Simulation summary

Al1 N4 Sc2 Y1 (space group Pmmm) was studied in PET-OMAD-S (machine-learned potential), where its ΔEf equals -1.73 eV atom⁻¹.